Compound; Symmetry; System; Functional; Unit-cell parameter a [Å]; b [Å]; c-axis lattice parameter [Å]; Mass density [g cm⁻³]; Mean nearest-neighbour (NN) spacing [Å]; Average distance from the Zn site to its 4 nearest neighbors [Å]
ZnSn5O6; Cm; P = 10 GPa; PBE+D3(BJ); 9.787; 5.246; 6.782; 7.268; 2.116; 2.042